According to DFT (LDA), CsLiSe (P4/nmm) has a compression modulus of 25 GPa.